Computed values

formula, system, theory, remark, ε(+2/+1) − E_VBM (monolayer WS2) [eV], (+2/+1) transition level below the conduction band minimum of monolayer WS2 [eV], "E_t − E_v (+2/+1), a-HfO2 [eV]", energy from the +2/+1 transition level up to the amorphous HfO2 CBM [eV]
W_Hf near the a-HfO2/monolayer WS2 interface, "distance to interface 1 = 2.3 Å, in a-HfO2, O coordination number 6", HSE06+D3(BJ), one site in one model; one charge is only metastable; not converged with the cell's size; this method missed its lab check, 2.41, -0.34, 3.68, 1.87